crystal, system, theory, remark, result
amorphous SiO₂ with 4.1 OH per 100 Å² of surface, "WF6 adsorbed on a full inhibitor layer of bis(dimethylamino)dimethylsilane (bound by SiMe2(NMe2)2 + H* → SiC4H12N* + C2H7N; 2.1 per nm²), surface cell area 1.45 nm²", transition-state theory on r²SCAN+rVV10, not checked against measurements; one patch of a glass that a learned potential made; the slab has a lower form; with estimated vibrations, common logarithm of k_des in s⁻¹ for the molecularly adsorbed species leaving intact at 250 °C 12.7
clean ruthenium (0001) surface, "H2O adsorbed on a full inhibitor layer of acetylacetone (enol) (bound by Hacac → C5H7O2* + ½ H2; 2.5 per nm²), surface cell area 1.57 nm²", transition-state theory on rev-vdW-DF2//r²SCAN+rVV10, r2SCAN+rVV10 missed its lab check on layers' densities and losses, common logarithm of k_des in s⁻¹ for the molecularly adsorbed species leaving intact at 150 °C 12.7
clean tungsten (110) surface, "Mo(CO)6 adsorbed on a full inhibitor layer of ethanol (bound by EtOH → C2H5O* + ½ H2; 6.7 per nm²), less one molecule per cell,, surface cell area 1.48 nm²", transition-state theory on r²SCAN+rVV10, not checked against measurements; the reference layer relaxed to a lower form; with estimated vibrations, common logarithm of k_des in s⁻¹ for the molecularly adsorbed species leaving intact at 150 °C 12.9